First-principles data

With TASK, we obtain for zirconia (P4_2/nmc, no. 137) (shear strain of +1.5% between the [100] and [001] directions) a computed energy gap of 5.22 eV. When unstrained ZrO2 (tetragonal, P42/nmc) is measured, the band gap is 5.8 eV.